DFT results

## cubic perovskite potassium niobate, at p = 12 GPa
hybrid DFT (HSE06) results
electron band mass: 0.39 mₑ

## BiNS2F6 [Cmmm], +2.25% shear, axes [100] and [010]
r2SCAN+D3(BJ) results
remark: doubtful
electron band mass: 2.10 mₑ

## MgBH5 [C2/c]
DFT (r2SCAN) results
electron band mass: 0.61 mₑ

## MgCd3Zn2S6 [P3m1], constrained to the MgCd3Zn2Se6 lattice
TASK results
electron band mass: 0.26 mₑ

## YSc3In2N6 [Amm2]
AM05 results
electron band mass: 0.38 mₑ

## ZrMnO4 [P2_1/c]
DFT-PBEsol results
remark: doubtful
electron band mass: 0.65 mₑ

## C8H8N2O2 [C2/c], at 1.5 GPa
OFR2 results
electron band mass: 1.86 mₑ

## CaGa4O7 [C2/c], under uniaxial strain of +1.5% in the [010] direction, other dimensions fixed
EV93 results
electron band mass: 0.39 mₑ

## anti-La2O3-type magnesium nitride, (11-20)-plane biaxial strain: -3%
BLYP results
electron band mass: 0.20 mₑ

## cubic PbTiO3 [Pm-3m]
r2SCAN+rVV10 results
remark: doubtful
electron band mass: 0.71 mₑ

## C4H10Se [P2_1], at p = 2 GPa
DFT (LDA) results
electron band mass: 0.90 mₑ

## Ca3STe2 [P-3m1]
rSCAN results
electron band mass: 0.39 mₑ

## half-Heusler ZrPtPb
AM05 results
electron band mass: 0.79 mₑ

## C2H7ClN4O4Te [P-1]
r2SCAN+D3(BJ) results
electron band mass: 3.46 mₑ

## GaScO3 [R3m]
LAK results
electron band mass: 0.30 mₑ

## POCl3 [Pmn2_1]
r2SCAN+D3(BJ) results
electron band mass: 1.56 mₑ

## Sr2ZrHfO6 [Fm-3m], on the lattice of Sr2ZrTiO6
LDA+U results
electron band mass: 0.44 mₑ

## C6F8O4 [P-1], at p = 3 GPa
r2SCAN+D3(BJ) results
remark: doubtful
electron band mass: 4.89 mₑ

## Li8WSe3O16 [P2]
DFT-PBEsol results
electron band mass: 1.01 mₑ

## C12H4F4Cl2O2 [P-1]
r2SCAN+D3(BJ)-ATM results
remark: doubtful
electron band mass: 2.67 mₑ

## BiNbO4 [Cmc21], +1.5% biaxial strain in the (001) plane, other dimensions held
DFT (r2SCAN) results
remark: doubtful
electron band mass: 1.04 mₑ

## LiHfPtGa [F-43m]
HSE12s results
electron band mass: 1.31 mₑ

## Ba3GeS4 [P4/mmm], constrained to the Ba3SnS4 lattice
DFT-PBEsol results
electron band mass: 0.27 mₑ

## C5H4N2O3Se2 [P-1]
rVV10 results
electron band mass: 2.61 mₑ

## 1T-PtS2 [P-3m1], +4.5% shear strain between [11-20] and [0001]
DFT (r2SCAN) results
remark: doubtful
electron band mass: 0.30 mₑ

## Li4CuBr5 [R3m], +2% uniaxial strain along [11-20], other dimensions held
DFT-PBEsol results
electron band mass: 0.34 mₑ

## Cs2RbIrO6 [Fm-3m]
TASK results
electron band mass: 1.68 mₑ

## Sc2GaF9 [P-3m1], uniaxial strain ε = -1.2% along [0001]
GLLB-SC results
electron band mass: 1.04 mₑ

## BeZn5S5Se [P3m1]
hybrid DFT (HSE06) results
electron band mass: 0.22 mₑ

## Pb2ZrSnO6 [Pmm2], (001)-plane biaxial strain: +1%
hybrid DFT (HSE06) results
electron band mass: 0.35 mₑ

## tungsten trioxide [P4/nmm]
DFT (LDA) results
remark: doubtful
electron band mass: 0.22 mₑ
experimental value: WO3 (P21/c): electron mass 0.9 m_e (298 K, approximate value)

## C2H3P [Cmc2_1]
rVV10 results
electron band mass: 1.29 mₑ